compound & space group & system & functional & remark & result \\
\hline
diamond cubic Si & - & zinc in an interstitial position (Zn$_{\mathrm{i}}$), lowest-energy configuration for each charge state & DD-r²SCAN & - & charge-state +2 relaxation volume, Fermi level pinned to the valence band edge 10.5 Å3; relaxation volume for q = +2, E$_F$ at the CBM 5.0 Å3; gradient of formation energy against tensile biaxial strain, (001) plane, charge +2, p-type limit (E$_F$ at VBM) -82 meV/%; slope of defect formation energy vs. tensile strain, uniaxial stress along [110], charge +2, Fermi level at the valence band edge -38 meV/% \\
4H-SiC & - & vanadium in an interstitial position, at the lowest point of the migration energy curve & DFT-PBEsol & not checked against measurements & charge-state +2 relaxation volume, Fermi level pinned to the valence band edge 9.6 Å3; relaxation volume for q = +2, E$_F$ at the CBM 10.0 Å3 \\
wurtzite AlN & P63mc & interstitial Ni, in the lowest form on its migration path & DFT-HSE06 & not checked against measurements & V$_{rel}$ (q = 0) 10.4 Å3 \\
monoclinic HfO$_2$ & #14 & rhodium substituting for hafnium (RhHf), lowest-energy configuration for each charge state & DFT-r2SCAN & not checked against measurements & V$_{rel}$ (q = 0) -0.7 Å3 \\
low quartz (SiO$_2$) & - & sulfur substituting for oxygen (SO), lowest-energy configuration for each charge state & DFT-r2SCAN & not checked against measurements & V$_{rel}$ (q = 0) 20.0 Å3; rate of change of formation energy with (001) in-plane biaxial tensile strain at charge 0 -87 meV/%; lowest slope of formation energy vs. tensile strain among defect orientations, uniaxial stress along [100], charge 0 -61 meV/%; dE_f/dε for uniaxial stress ∥ [100] (ε > 0 in tension, q = 0, max. over orientations) -22 meV/% \\
alpha-Al2O3 & R-3c & P on Al's site, in its lowest form at each charge & DFT-HSE06 & not checked against measurements & charge-state +2 relaxation volume, Fermi level pinned to the valence band edge -2.0 Å3; relaxation volume for q = +2, E$_F$ at the CBM 14.4 Å3; gradient of formation energy against tensile biaxial strain, (001) plane, charge +2, p-type limit (E$_F$ at VBM) 228 meV/%; slope of defect formation energy vs. tensile strain, uniaxial stress along [100], charge +2, Fermi level at the valence band edge 80 meV/% \\